DFT results

At the r²SCAN with half a core hole level, an O atom (neighbours Ga at 1.85 Å (which has 4 O), Ga at 1.93 Å (5 O), Ga at 1.98 Å (5 O)) in amorphous Ga-Zn oxide (Ga:Zn = 5:1) (defect-free, quenched sample 1, 1 eV broadening, energy scale calibrated to ZnO's measured peak) (remark: such values missed their lab check; a learned potential made the glass) shows an onset of the O K-edge absorption (where the cross-section reaches 0.25 Mb) of 532.60 eV, a centroid of the O K-edge absorption (over 528 to 548 eV) of 539.48 eV, a peak energy of the O K-edge absorption (1st of 3 peaks) of 535.1 eV, a peak energy of the O K-edge absorption (2nd of 3 peaks) of 537.4 eV and a peak energy of the O K-edge absorption (3rd of 3 peaks) of 543.5 eV. According to RPBE, Mg diffusion along the Σ5(310)[001] STGB in fcc Rh (remark: the same calculation in r2SCAN missed its lab check; may depend on the cell's width) has an activation energy including any defect formation (along [001]) of 1.73 eV, an activation energy in the easiest direction minus the bulk's of -1.58 eV and an activation energy in the easiest direction minus the bulk's, plus the segregation energy of -2.08 eV. At the optB88-vdW on rev-vdW-DF2 geometries level, an ordered monolayer of the alkene C12H7F17 (Si-H* + R-CH=CH2 → Si-CH2CH2R*, R = 1H,1H,2H,2H-perfluorodecyl) on H–Si(110) (one H on each surface Si) (3.19 molecules per nm², 2 per cell) (remark: not checked against measurements) shows a reaction energy per molecule (from the uncoated surface and the gas, negative if favourable) of -2.53 eV. According to LAK on r²SCAN geometries, an O atom (bonded to 2 In and 1 Ga; to 3 In and 1 Ga without the defect; 2.47 Å from the defect) at interstitial H (charge -1; as H on metal; nearest metals In at 1.8 Å, Ga at 1.9 Å, Ga at 2.3 Å, In at 2.6 Å and Ga at 3.7 Å) in amorphous mixed oxide of indium, gallium and zinc in the atomic proportions 3:2:1 (remark: such values missed their lab check; a learned potential made the glass; usually not the lowest form at this charge; includes a lasting rearrangement of the glass) has a quadrupole coupling C_Q of ¹⁷O of 3.69 MHz. According to HSE, Nb on Zr's site next to a vacancy of O in monoclinic ZrO2 (space group P21/c) (charge 0, spin 1/2, on the O site with 4 Zr at a mean 2.21 Å, about C1 symmetry, nucleus: Zr with 7 O at 2.05 to 2.28 Å, 3.41 Å from the atom with the most spin) has a net spin on the atom (in its Voronoi cell) of 0.007 electrons, a net s spin on the atom (in its PAW sphere) of 0.001 electrons and a net d spin on the atom (in its PAW sphere) of 0.005 electrons. According to ωB97M-V//ωB97X-D3(BJ), the gas-phase dissociative ionization e⁻ + Hf(NiPr2)(OMe)3 → Hf(NiPr2)(OMe)2 + OCH3⁺ (rearranged) + 2 e⁻ (remark: not checked against measurements) has a thermochemical threshold energy at 0 K of 12.33 eV. At the GGA-PBEsol level, the band of the antisymmetric Al-N stretch of NH bonded to three Al (7 modes per cell) on AlN(10-10), with one F on each top Al and one H on each top N (0.9 nm² cell) shows a mean length of the stretching bonds of 1.892 Å. According to DD-r²SCAN, Os on Ge's site in rutile GeO2 (space group P42/mnm) (net spin 3 μB at charge +1 and 2 μB at charge 0) (remark: the spin is unsure) has a transition level above valence band (+1/0) of 2.27 eV and a transition level below conduction band (+1/0) of 2.73 eV. At the LAK on r²SCAN geometries level, an O atom (bonded to 4 In; 3.21 Å from the defect) at an O vacancy holding one H (charge -1; as H on metal; the missing O was bonded to 3 In; nearest metals In at 1.8 Å, In at 2.0 Å, In at 3.0 Å, In at 3.5 Å and Zn at 3.5 Å) in amorphous In-Zn oxide (In:Zn = 2:1) (remark: such values missed their lab check; a learned potential made the glass; it may ionize in a larger cell; metals trap two of the electrons, and in HSE06 such forms are almost never as stable as charge +1; includes a lasting rearrangement of the glass) shows a quadrupole coupling C_Q of ¹⁷O of 1.16 MHz. At the PBEsol on r²SCAN+rVV10 geometries level, a ferroelectric Pca2_1 ZrO2(001) film sandwiched between Mo-terminated MoN(0001) electrodes under short-circuit conditions (8 cation planes thick, NiAs-type MoN strained to fit the film, abrupt single-domain model, polarization counted from cubic fluorite) (remark: not checked against measurements; the electrode is strained by up to 7.6%) shows an out-of-plane electric field in the film (negative if it opposes the polarization) of 5.0 MV/cm. At the HISS level, a molybdenum-for-aluminum substitution in alpha-Al2O3 (space group R-3c, No. 167) (net spin 2 μB at charge -1 and 1 μB at charge -2) (remark: such values missed their lab check) shows a vertical photoionization energy (electron release from charge -2) of 2.07 eV and a vertical emission energy if radiative (hole capture at charge -2) of 7.38 eV. At the RPBE//r²SCAN+rVV10 level, the reaction Ti(NMe2)3* → Ti(NMe2)2* + NMe2* (further dissociation; following Ti(NMe2)4 → Ti(NMe2)3* + NMe2*; the grafted Ti is bonded to three N of the surface) on bare β-Si3N4(0001) (1.50 nm² cell) (remark: not checked against measurements; the initial surface has a lower form) shows a reaction energy of -0.90 eV.